Calculated properties

W<sub>2</sub>MgCaO<sub>8</sub> (I-4, No. 82) by DFT (PBEsol) -> formation energy from the elements -2.53 eV atom⁻¹
CsCl-type MoTa by AM05 -> formation energy from the elements -0.19 eV atom⁻¹
TiNbNi4Al2 (P4/mmm) by DFT (PBEsol) (remark: doubtful: it includes the strain energy of another functional's geometry) -> formation energy from the elements -0.55 eV atom⁻¹
Nb<sub>2</sub>TaN<sub>3</sub> (P-6m2, No. 187) by DFT (PBE) -> formation energy from the elements -1.14 eV atom⁻¹
Pb<sub>4</sub>Ni<sub>3</sub>SrO<sub>12</sub> (R3, No. 146) by PBE+U -> formation energy from the elements -1.42 eV atom⁻¹
SnIn<sub>2</sub>PdAu<sub>4</sub> (Pmm2, No. 25) by PET-OMat-S (machine-learned potential) -> formation energy from the elements -0.16 eV atom⁻¹
In<sub>3</sub>Sc<sub>2</sub>YN<sub>6</sub> (Cm, No. 8) by DFT (PBEsol) -> formation energy from the elements -0.92 eV atom⁻¹
shandite-type Pb<sub>2</sub>Rh<sub>3</sub>Se<sub>2</sub> by DFT (PBE) (remark: doubtful: it includes the strain energy of another functional's geometry) -> formation energy from the elements -0.25 eV atom⁻¹
Pb<sub>4</sub>C<sub>3</sub>Ge (P3m1, No. 156) by SevenNet-l3i5 (machine-learned potential) (remark: doubtful: it includes the strain energy of another functional's geometry) -> formation energy from the elements 1.24 eV atom⁻¹
PtCoW<sub>2</sub> (Pmm2, No. 25) by PET-OMat-S (machine-learned potential) -> formation energy from the elements -0.07 eV atom⁻¹
Cs6O2ICl (P-6m2) by DFT (r2SCAN) -> formation energy from the elements -1.54 eV atom⁻¹
carborundum (P-6m2, No. 187) by r2SCAN+rVV10 (remark: doubtful: it includes the strain energy of another functional's geometry) -> formation energy from the elements 1.09 eV atom⁻¹ [experimental value: SiC (3C, F-43m): formation enthalpy -62.7 kJ/mol (298 K)]
Pd2GeSi (P4/mmm) by DFT (PBEsol) -> formation energy from the elements -0.32 eV atom⁻¹
PdNiGe (P3m1) by DFT (PBEsol) (remark: doubtful: it relaxed to a cell whose proportions differ from the given one's by over 8%) -> formation energy from the elements -0.35 eV atom⁻¹
Sb2Te2S, sheet by PET-MAD-S 1.6 (machine-learned potential) -> formation energy from the elements -0.18 eV atom⁻¹
HfZrSi4 (F222) by PET-OMAD-S (machine-learned potential) -> formation energy from the elements -0.63 eV atom⁻¹
AlPdCuAg (F-43m, No. 216) by DFT (LDA) (remark: doubtful: it includes the strain energy of another functional's geometry) -> formation energy from the elements -0.35 eV atom⁻¹
Zn<sub>3</sub>SSe<sub>2</sub> (Imm2, No. 44) by PET-MAD-S 1.6 (machine-learned potential) -> formation energy from the elements -0.92 eV atom⁻¹
RhRe (P4/mmm, No. 123) by PET-OMAD-S (machine-learned potential) -> formation energy from the elements -0.08 eV atom⁻¹
BiGdSr<sub>2</sub>O<sub>6</sub> (P2<sub>1</sub>/c, No. 14) by PBE+U -> formation energy from the elements -2.82 eV atom⁻¹
Na<sub>3</sub>SI (Pm-3m, No. 221), relaxed from Pm-3m by PBEsol+D3 -> formation energy from the elements -1.36 eV atom⁻¹
MoZr<sub>3</sub>Si<sub>4</sub> (Pm, No. 6) by MACE-MPA-0 (machine-learned potential) -> formation energy from the elements -0.74 eV atom⁻¹
Zr2GaBiTe2 (P-4m2) by MACE-MPA-0 (machine-learned potential) -> formation energy from the elements -0.66 eV atom⁻¹
BiAuCl<sub>4</sub> (C2/m, No. 12) by DFT (PBEsol) (remark: doubtful: it includes the strain energy of another functional's geometry) -> formation energy from the elements -0.62 eV atom⁻¹
BAlAsSb (R3m) by DFT (PBEsol) -> formation energy from the elements 0.06 eV atom⁻¹
GeSn<sub>3</sub>S<sub>3</sub>Se<sub>5</sub> (P3m1, No. 156) by rev-vdW-DF2 -> formation energy from the elements -0.32 eV atom⁻¹
Li2CuClBr2 (P3m1) by PET-OMat-S (machine-learned potential) -> formation energy from the elements -1.23 eV atom⁻¹
inverse perovskite InSc<sub>3</sub>N by MACE-MPA-0 (machine-learned potential) -> formation energy from the elements -1.15 eV atom⁻¹
Pb4Sn2Sb2O13 (Imm2) by DFT (PBEsol) -> formation energy from the elements -1.47 eV atom⁻¹
BiSbSeTe<sub>2</sub> (Imm2, No. 44) by PET-MAD-S 1.6 (machine-learned potential) -> formation energy from the elements -0.05 eV atom⁻¹
tungsten mononitride (F-43m, No. 216) by PW91 -> formation energy from the elements 0.14 eV atom⁻¹ [experimental value: WN (δ, WC-type, P-6m2): formation enthalpy -24.5 kJ/mol (298 K)]
YBiH2O4 (Pm) by MACE-MPA-0 (machine-learned potential) -> formation energy from the elements -2.05 eV atom⁻¹